{"compound": "third transition state in the aqueous cleavage of the Hf-O bond of HfF3-OSi(OH)3 (a cluster model of a silicate of Hf) by H2O2 (keeping its O-O bond)", "system": "3 further explicit waters, etchant at 1 mol/L, a path on which the metal first binds the new group; at this point: Hf-O breaks", "method": "B3LYP-D4/C-PCM", "Hf–O distance to the leaving group [Å]": 2.854, "magnitude of the imaginary vibrational frequency [cm⁻¹]": 88}